{"compound": "lanthanum yttrium oxide", "space_group": "P2₁/m", "method": "r²SCAN", "⟨q_Bader⟩(La) [e]": 2.14, "⟨q_Bader⟩(Y) [e]": 2.14, "⟨q_Bader⟩(O) [e]": -1.43}